O interstitial defect in a low-density amorphous InGaZnO4 network (5.24 g cm⁻³), site of a peroxide dumbbell at defect charge 0, one O lying 1.93 Å from Ga and 2.28 Å from In, its partner 1.96 Å from Zn and 2.22 Å from In by HSE06 (remark: a learned potential made the glass; not checked against measurements, and a related check on crystals missed; the RPA puts such levels lower in energy; one site in one model) -> E_CBM - E(0/2-) 0.87 eV